Within ωB97M-V/C-PCM//B3LYP-D4, the Zr-O hydrolysis step in acidic wet etching of ZrO2 (modeled by the Zr(OH)3-OZr(OH)3 cluster) with aqueous H3O⁺ (1 further explicit water, etchant at 1 mol/L, hydrolysis) (remark: this method missed its lab check; includes the metal's uptake of water; the metal may hold too few waters; with so few waters the separated reactants lie too high, so the etchant seems too reactive; forms with a further bridge, which can be much lower, were left out) is found to have a free energy change from the separate reactants to the Zr-O bond-breaking transition state at 25 °C of -25.7 kJ/mol and a ΔG(separated reactants → product complex) at 25 °C of -24.7 kJ/mol.
Within ωB97M-V/C-PCM//B3LYP-D4, the aqueous cleavage of the Ge-O bond of Ge(GeH3)3-OGeH3 (a cluster model of germanium's native oxide) by H2O2 (keeping its O-O bond) (3 further explicit waters, etchant at 1 mol/L, direct path with no adduct) (remark: this method missed its lab check; no saddle was found, so a constrained structure stands in for it) is found to have a Gibbs energy of the transition state relative to the separated reactants (Ge-O forms and Ge-O breaks, 25 °C) of 137.2 kJ/mol.